Simulation summary

Q: What does GGA-PBE give for Sr2BiAsO6 in I4/m?
A: The directionally averaged hole effective mass (harmonic mean) is 0.979 mₑ.

Q: What does r²SCAN give for ZrTiSi4 in Amm2?
A: The density of states at the Fermi energy is 0.184 states/eV per atom.

Task: estimate the GGA-PBE result for PbSnS2 in R-3m.
Answer: lowest optical phonon frequency at Γ (imaginary shown as negative) 33.06 1/cm

Task: estimate the GGA-PBE result for fluorite-type cobalt disilicide (remark: without LO-TO splitting).
Answer: highest phonon wavenumber at q = 0 (without LO–TO splitting) 330 1/cm